When a complex of one oxygen vacancy and 2 hydrogen atoms near the interface of orthorhombic-phase Hf0.5Zr0.5O2(100) on amorphous SiO2 (0.6 Å into the a-SiO2 from interface 1) is calculated with HISS (remark: one site in one model; not checked against measurements), the E_bind(2 H) referenced to free atoms, positive for binding, q = +1 for both initial and final states is 5.25 eV, the E_bind(2 H) referenced to free atoms, positive for binding, q = 0 for both initial and final states is 4.94 eV and the binding energy (positive if bound) relative to 2 free H atoms (Fermi level at the CBM of orthorhombic Hf0.5Zr0.5O2) is 4.94 eV.
When a regular Si-Si bond with added 2 H near the interface of SiO2 on Si0.5Ge0.5(001) strained to Si (1.6 Å into the Si0.5Ge0.5 from interface 1) is calculated with HSE06 hybrid DFT (remark: one site in one model; includes a wider rearrangement of the stack; its depth differs with its charge; not checked against measurements), the E_bind(2 H) referenced to free atoms, positive for binding, q = 0 for both initial and final states is 4.34 eV, the E_bind (positive = bound) referenced to 2 H atoms in vacuum, EF = EV of Si0.5Ge0.5 is 4.34 eV, the energy released on binding 2 free H atoms, EF at mid-gap of Si0.5Ge0.5 is 4.34 eV and the Eb relative to 2 isolated H atoms (Eb > 0 if bound), EF at the conduction band minimum of Si0.5Ge0.5 is 4.34 eV.